| crystal | symmetry | system | theory | remark | result |
|---|---|---|---|---|---|
| orthorhombic MoGe2 | - | (102)-oriented surface | r²SCAN | on (102), O next to Ge and Mo, H to Ge | adsorption energy ΔE_ads of H2O dissociated into neighboring fragments, calculated with r2SCAN -0.99 eV |
| ZnSiAsP | I212121 | - | the study of doping limits (r2SCAN, against HSE06's band edges) | - | depth of the n-type pinning level below the bottom of the conduction band 0.157 eV; Fermi-level limit for hole doping, measured upward from the top of the valence band -0.20 eV |
| Sc5Si6 | Cmmm | - | r²SCAN | - | formation energy from the elements -0.76 eV per atom |
| Ag2HgGeSeS3 | Pc, monoclinic | - | HSE | - | calculated band gap 1.35 eV |